1. Pt3 Y1 (space group P63/mmc): DFT-r2SCAN reflectance at 450 nm 60 %, reflectance at 550 nm 52 %, reflectance at 633 nm 49 %, reflectance at 650 nm 47 %
2. Ag1 Y5 Zn2 (space group I4/mcm): DFT-r2SCAN reflectance at 450 nm 48 %, reflectance at 550 nm 60 %, reflectance at 633 nm 65 %, reflectance at 650 nm 66 %
3. Al2 La1 O7 Sr2 (space group I4/mmm): DFT-r2SCAN reflectance at 450 nm 6 %, reflectance at 550 nm 5 %, reflectance at 633 nm 3 %, reflectance at 650 nm 4 %
4. Ga1 Sn1 Sr2 (space group Amm2): DFT-r2SCAN reflectance at 450 nm 46 %, reflectance at 550 nm 45 %, reflectance at 633 nm 45 %, reflectance at 650 nm 46 %
5. Pd4 Pt1 Y5 (space group P4/mmm): DFT-r2SCAN reflectance at 450 nm 34 %, reflectance at 550 nm 47 %, reflectance at 633 nm 59 %, reflectance at 650 nm 60 %
6. Cu1 Pt12 Zn3 (space group P4/mmm): DFT-r2SCAN reflectance at 450 nm 61 %, reflectance at 550 nm 67 %, reflectance at 633 nm 68 %, reflectance at 650 nm 69 %
7. Br7 Cs3 In2 (space group I4/mmm): r2SCAN+rVV10 reflectance at 450 nm 9 %, reflectance at 550 nm 6 %, reflectance at 633 nm 4 %, reflectance at 650 nm 3 %
8. Ba4 In2 Mg1 (space group R-3m): DFT-r2SCAN reflectance at 450 nm 51 %, reflectance at 550 nm 52 %, reflectance at 633 nm 46 %, reflectance at 650 nm 44 %